DFT results

compound	case	functional	remark	result
the gas-phase dissociation Cu(OH)(Me-amd)⁺ → Cu(Me-amd) + OH⁺	Me-amd: N,N'-dimethylacetamidinato	ωB97M-V//ωB97X-D3(BJ)	not checked against measurements; the double hybrid and the other functionals disagree; a ground state's spin is unsure	dissociation energy at 0 K 8.64 eV
gas-phase dissociative ionization e⁻ + SiMe2(OEt) → SiMe2⁺ + OEt + 2 e⁻	-	r²SCAN-D4//ωB97X-D3(BJ)	not checked against measurements; a structure keeps a stray imaginary mode	thermochemical threshold energy at 0 K 11.31 eV